Simulation summary

With PBEsol, we obtain for Zn substituting for Hg in β-HgS (space group F-43m) (doped with 6.25% zinc) a theoretical energy gap between occupied and unoccupied states of 0.000 eV. With LDA, we obtain for Bi2Sb4SeTe8 (space group P3m1) a theoretical energy gap between occupied and unoccupied states of 0.070 eV. Calculations on Al substituting for Hg (site 1 of 2) in InHg2AgS4 (space group Cm) (site fraction 1/8) with r²SCAN yield a theoretical energy gap between occupied and unoccupied states of 0.000 eV. Calculations on a neutral vacant Sb site (site 3 of 5) in Al3Ga3PSb5 (space group Pmm2) (24-atom supercell) with PBEsol yield a theoretical energy gap between occupied and unoccupied states of 0.000 eV.